Calculated properties

crystal & symmetry & case & method & calculated band gap [eV] \\
\hline
cubic CaSiO3 perovskite & - & -1% [001] uniaxial strain & PBEsol & 3.9 \\
KH2N & P21/m, no. 11 & - & HSEsol & 3.5 \\
Ni4Au & C2/m, no. 12 & - & HSEsol & 0.0 \\
Na3PoF & Pm-3m, no. 221 & - & HSE06 & 2.2 \\
CGe2Si5 & I-42m, no. 121 & +1.5% shear deformation between [110] and [001] & evGW0@r²SCAN & 0.8 \\
ordered AlP0.5Sb0.5 & R3m, no. 160 & under 3 GPa & SOGGA11-X & 2.6 \\
La2PdZnO6 & R-3, no. 148 & - & TASK & 1.9 \\
RuIn3 & P42/mnm, no. 136 & +1.2% shear deformation between [001] and [110] & HSE06 & 0.6 \\